Calculated properties

With r²SCAN with spin–orbit coupling, we obtain for C9H6O2 (P-1) a spin splitting of the valence band of 0.00 meV, a valence-band spin-splitting strength αv of 0.00 eV Å, a CB spin splitting of 0.00 meV and a conduction-band spin-splitting constant α of 0.00 eV Å.
With r²SCAN, we obtain for Cs2HgPu3O12 (C2/m) a CBM effective mass of 11.00 m_e.
With r²SCAN, we obtain for Pt5AgZn4 (P4/mmm) a silver electric field gradient (Vzz) of -3.05 ×10²¹ V/m² and an asymmetry parameter of the electric field gradient at Ag of 0.00.
Calculations on ZnInMoF6 (P312) with r²SCAN+U yield an electron density-of-states effective mass of 1.5 m_e, a conduction band effective density of states Nc at 300 K of 4.7e+19 per cm³, a CB1–CB2 separation within the CBM spin channel of 0.90 eV, a spin splitting between the conduction band edges of 0.12 eV, an effective hole mass of 2.4 m_e and a hole DOS mass mdh of 2.3 m_e.